First-principles data

DFT-PBE run on Sc2InN3 in I4/mmm finished: volume = 12.0 A^3/atom
DFT-PBE run on PtCu2 in P-3m1, (11-20) surface, 6.7 Å film finished: E_surf = 1.73 J/m²
DFT-PBEsol run on ordered Rb₀.₅Li₀.₅F(001) slab in C2/c, 11.6 Å thick finished: E_vac − E_CBM = 0.81 eV
MACE-MPA-0 (machine-learned potential) run on Cu3BiS3 in P212121, Cl substituting for S (site 2 of 3), 1 in 12 finished: ΔE_sub = -0.32 eV
DFT-PBEsol run on Co2Si in Pnma, (001) surface, 3.5 Å film finished: mean nearest-neighbor separation = 2.282 Å, slab thickness between the outermost nuclei = 2.381 Å, closest atom–atom distance = 2.222 Å
PBE+D3(BJ) run on ZrTiS₂Se₂ in P3m1, neutral vacancy on the S sublattice (next to 3 Ti), -3% biaxial strain in the (0001) plane, 24-atom supercell (remark: doubtful: the moment doesn't fit the electron count, so bands are partly filled on this k-mesh) finished: net magnetic moment of the simulation cell (spin only) = 1.009 Bohr magnetons, largest on-site spin moment = 0.256 Bohr magnetons
PBE+D4 run on InGaZnO₄ in R3m, N at the O position (next to 3 In and 1 Zn), 25% N doping finished: net magnetic moment of the simulation cell (spin only) = 1 Bohr magnetons, largest on-site spin moment = 0.940 Bohr magnetons
DFT-PBE run on In₂GaAlN₄ in I4̄, neutral vacancy on the In sublattice (site 1 of 2), simulation box of 32 atoms finished: calculated largest energy gap near the Fermi level = 0.221 eV, calculated HOMO-LUMO gap = 0.000 eV
DFT-PBE run on CsCl-type TaW(110) slab, 6.9 Å thick finished: E_surf = 2.95 J/m²
DFT-HSE06 run on In₇GaAsSb₇ in P1 finished: calculated largest energy gap near the Fermi level = 0.248 eV, calculated HOMO-LUMO gap = 0.248 eV
DFT-HSE06 run on GaAl5As4Sb2 in P1, Si substituting for Al (site 3 of 5), 1 in 10 (remark: doubtful) finished: net magnetic moment of the simulation cell (spin only) = 0.488 Bohr magnetons, largest on-site spin moment = 0.039 Bohr magnetons
PBEsol+SOC run on CsCl-type HfRu(110) slab, 13.6 Å thick finished: DOS within ~0.2 eV of EF = 0.538 states/eV per atom
DFT-PBE run on CdSb in Pbca, (001) surface, 4.4 Å film finished: ionization potential = 4.48 eV
DFT-PBEsol run on SnSi4C5 in P3m1, neutral Si-on-C antisite (site 2 of 5), 40-atom cell finished: mean outward relaxation of the nearest neighbours around the defect = 0.225 Å, max. displacement of host atoms = 0.292 Å
DFT-r2SCAN run on WGeSi(100) slab in Ibam, 12.0 Å thick (remark: doubtful: it includes the strain energy of another functional's geometry) finished: E_surf = 2.12 J/m²
rSCAN run on TiSiO₄ in Cmmm, F at the O position (next to 1 Si and 2 Ti), 25% F doping finished: calculated HOMO-LUMO gap = 0.000 eV